a-InGaZnO4 model prepared by cooling at 3 K/ps, Ga atom (bonded to 4 O at 1.82 to 1.90 Å), pristine structure from quench run 2 by HSE06 on r2SCAN geometries (remark: such values missed their lab check; a learned potential made the glass; the sign means little, as η is near 1) => nuclear quadrupole coupling constant C_Q of ⁷¹Ga -18.0 MHz
amorphous HfO2 with 6.7 OH/nm², (cyclopentadienyl)tris(dimethylamido)hafnium adsorbed on a full inhibitor layer of butylphosphonic acid (bound by BuPO3H2 + OH* → PC4H10O3* + H2O; 3.3 per nm²), in-plane cell area 1.19 nm² by rev-vdW-DF2//r2SCAN+rVV10 (remark: not checked against measurements; one patch of a glass that a learned potential made) => molecular E_ads, negative for exothermic adsorption -0.78 eV
Si(111), with one OH on each top Si atom, Mo atom (in ClMoO2; bonded to 2 O and Cl, and to O of the surface) of the adsorbed product of the step O-H* + MoO2Cl2 → O-MoO2Cl* + HCl, coverage 0.87 per nm² by r2SCAN+rVV10 (remark: an idealized termination; the product may have lower forms) => length of the shortest molybdenum–oxygen bond 1.69 Å, maximum Mo–O bond length 1.71 Å, internuclear distance of the molybdenum-chlorine bond 2.25 Å, r(Mo_ads–O_surf) 1.82 Å, height above the topmost non-hydrogen atom of the adsorbate-free surface 1.6 Å
amorphous InGaZnO_x (In/Ga/Zn molar ratio 1/4/1), O atom (of a hydroxyl; neighbours Ga at 1.87 Å (which has 4 O), Ga at 2.11 Å (6 O), Ga at 2.22 Å (5 O); H at 1.008 Å; 1.01 Å from the defect) at an O vacancy holding two H (charge +2; as one H on metal and a hydroxyl; the missing O was bonded to 1 In and 2 Ga; nearest metals Ga at 1.6 Å, Ga at 2.0 Å, In at 2.6 Å, Ga at 3.2 Å and Ga at 3.3 Å) by LAK ΔSCF on r2SCAN geometries (remark: a learned potential made the glass; without the cell's charged background, about 0.2 eV higher per unit of positive charge) => ΔE_B(O 1s) with respect to the pristine-film O average 1.34 eV
the reaction TiF2* + H* → TiF* + HF* on Si/Ti-terminated Ti5Si3(0001) by rev-vdW-DF2 (remark: this method puts whole depositions too far uphill; the program warned about an electronic state) => reaction energy at infinite separation of the adsorbed species 3.09 eV
Cd(HO2)3(H2O)2⁻ (aq), trigonal bipyramidal, singlet, ligand bound by 3 O, protonated at O ×3; ligand, in any protonation state: peroxide by B3LYP-D4/C-PCM with 12 explicit outer waters => mean Cd–O_ligand bond distance 2.240 Å, average Cd–O_w bond distance 2.407 Å, count of donated hydrogen bonds to outer-sphere water 4, number of solute–outer water hydrogen bonds with the solute as acceptor 8
amorphous SiO2 with 4.1 OH per nm², reaction Ru(chd)(CO)3 → Ru(chd)(CO)2* + CO (Ru(chd)(CO)3 = tricarbonyl(1,3-cyclohexadiene)ruthenium) at a full inhibitor layer of acetic acid (bound by AcOH + OH* → C2H3O2* + H2O; 3.4 per nm²), 1.45 nm² cell, gas at 10 Pa by transition-state theory on r2SCAN+rVV10 (remark: not checked against measurements; one patch of a glass that a learned potential made; the slab has a lower form; with estimated vibrations) => log10 of the site-normalised net rate (s⁻¹) at 150 °C, parallel reactions not considered -12.9, log10 of the site-normalised net rate (s⁻¹) at 250 °C, parallel reactions not considered -10.5, log10 of the site-normalised net rate (s⁻¹) at 350 °C, parallel reactions not considered -8.9
clean AlN(10-10), C atom (bonded to 2 C and O, and to N of the surface) of intact adsorbed acetylacetone (enol), θ = 1.08 nm⁻² by r2SCAN on r2SCAN+rVV10 geometries (remark: at best metastable, as a reacted form is lower) => ground-state Bader charge of C 0.66 e, Bader charge on core-ionised C, counting the hole's positive charge -0.34 e, Bader electron gain ΔN of the adsorbate in response to core ionization (overestimates the transferred charge) 0.70
gallium(III) phosphide, Ga vacancy, charge -1, spin 1, about C3v symmetry, nucleus: Ga with 4 P at 2.36 to 2.37 Å, 4.58 Å from the atom with the most spin, mean of 6 alike by HSE06 (remark: the isotropic part lacks core polarization) => ⁶⁹Ga A-tensor eigenvalue of least magnitude -4.09 MHz, ⁶⁹Ga A-tensor eigenvalue of intermediate magnitude -4.26 MHz, gallium-69 hyperfine parameter along the principal axis of strongest coupling -4.53 MHz
indium zinc oxide (amorphous, 5 In per 1 Zn), O vacancy (charge +1; the missing O was bonded to 2 In and 1 Zn; nearest metals In at 1.6 Å, Zn at 2.1 Å, In at 2.5 Å, In at 2.6 Å and Zn at 2.7 Å) by HSE06 on r2SCAN geometries (remark: not checked against measurements; a learned potential made the glass; it may ionize in a larger cell; this form is never the stable one in HSE06) => In, Ga and H hyperfine-induced ESR width (SD of the full spectrum about its centre) 205.2 mT, overall ESR hyperfine broadening from In, Ga and H nuclei (standard deviation σ, single dominant nucleus excluded) 42.9 mT, spin participation ratio (as a fraction of a cell of about 170 atoms) 0.062
amorphous InGaZnO_x (In/Ga/Zn molar ratio 2/1/1), O atom (bonded to 1 In, 1 Ga and 1 Zn; 2.66 Å from the defect) at interstitial H (charge -1; as H on metal; nearest metals In at 1.8 Å, Ga at 2.6 Å, Zn at 2.7 Å, Zn at 2.7 Å and In at 2.7 Å) by r2SCAN (remark: such values missed their lab check; a learned potential made the glass; usually not the lowest form at this charge; includes a lasting rearrangement of the glass) => ¹⁷O QCC (C_Q) 5.69 MHz, EFG asymmetry parameter η 0.51
bare Cu2O(111), ordered monolayer of the alcohol C18H38O (R-OH → RO* + H*, R = octadecyl, H* on a surface anion) by rev-vdW-DF2 (remark: not checked against measurements; a non-stoichiometric surface may be more stable; a small difference, which magnifies errors; at one density or more, not every molecule is bonded to the surface; at one density or more, protons moved, so the layer isn't quite the equation's product; at one density or more, includes a rearrangement of the surface) => incremental reaction energy per added molecule (3.23 → 4.84 nm⁻², negative if exothermic) -2.4 eV